First-principles data

At the r2SCAN level, Lu$_2$NbRu$_2$Os (P4/mmm) shows a ρ of 13.25 g/cc, an E$_{coh}$ of 6.40 eV atom⁻¹ and a density of states at the Fermi energy of 0.318 per eV per atom.
According to r2SCAN, TiNb$_2$B$_2$ (P4/mbm) has a ρ of 6.90 g/cc, a decomposition energy (negative if stable) of -7 meV/atom, an E$_{coh}$ of 6.71 eV atom⁻¹ and a density of states at the Fermi energy of 0.64 per eV per atom.